First-principles data

4H-AgI (P63mc), sheet, 2 layers | r2SCAN | m_e*: 0.31 m_e
AgAu3Cd2O8 (P-1) | PBEsol | m_e*: 1.20 m_e
Li5CuO4 (P-1) | PBEsol (remark: doubtful) | m_e*: 1.40 m_e
Cd2SnSe4 (I-4) | HLE16 | m_e*: 0.28 m_e
MgLaNO (Pca21) | r2SCAN+D3(BJ)-ATM (remark: doubtful) | m_e*: 1.17 m_e
Rb2ZrCl4Br2 (I4/m) | LDA | m_e*: 2.35 m_e
AcAt3 (P6_3/m) | PBEsol | m_e*: 0.68 m_e
Pt3SeS5 (Cm), 2D sheet, layer count 1 | HSE06+D3 (remark: doubtful) | m_e*: 0.37 m_e
Fr4K2I3Cl3 (P-3m1) | r2SCAN | m_e*: 0.39 m_e
Ca2PbBr6 (P-31m) | SG4 | m_e*: 0.72 m_e
beta-InSe, 2D sheet, 2 monolayers | LDA | m_e*: 0.14 m_e
CsClF6 (R-3m) | PBEsol (remark: doubtful) | m_e*: 2.37 m_e
Y2Si2O7 (P4_32_12) | LDA | m_e*: 1.01 m_e
Cu4Mg2SiGeSe8 (Amm2) | r2SCAN | m_e*: 0.15 m_e
Sn4Ge6S2Te7Se (Pm) | optB86b-vdW (remark: doubtful: the gap is so narrow that the bands may be inverted) | m_e*: 0.15 m_e
Bi5SbS2Te7 (Cm), 2D sheet, 2 monolayers | rVV10 | m_e*: 0.09 m_e
KLi2AcBi2 (P-3m1) | r2SCAN-L | m_e*: 0.63 m_e
K4NiPdTe4 (C2/m) | PBEsol | m_e*: 0.39 m_e
TeSe2 (C2), sheet, 2 layers | HSE06+D3 | m_e*: 0.64 m_e
half-Heusler TiIrAs (F-43m) | PBEsol (remark: doubtful) | m_e*: 0.25 m_e
LiZrRhPb (F-43m) | rMS-RPBEl | m_e*: 2.39 m_e
SnZnSSe (P3m1), 2D sheet, 2 monolayers | GLLB-SC | m_e*: 0.61 m_e
Tl2LiAgI2Cl2 (Pmm2) | PBEsol | m_e*: 0.55 m_e
Li2PbF6 (P-31m) | r2SCAN | m_e*: 0.91 m_e